First-principles data

a single Co adatom on Cu(100) with Ge in a quarter of its top layer
functional: r2SCAN+rVV10
remark: the adatom is metastable, as it's lower once it enters or rearranges the surface; the added element's arrangement is assumed
distance to the nearest Ge atom (at its lowest site): 2.35 Å
height above the clean surface's outermost atom (at its lowest site): 1.43 Å
Bader charge (at its lowest site): 0.16 e
magnitude of its Hirshfeld spin moment (at its lowest site): 2.06 μB